cesium tetrathioantimonate (space group No. 160) by r2SCAN+rVV10 => bulk modulus K 17 GPa
DyPt2Be3 (space group No. 191) by DFT-r2SCAN => bulk modulus K 152 GPa